| formula | symmetry | system | method | remark | electron affinity [eV] |
|---|---|---|---|---|---|
| lead bromide (PbBr2) | P63mc | two-dimensional (2D) nanosheet, 3-layer slab | HSE06@PBE | doubtful | 4.03 |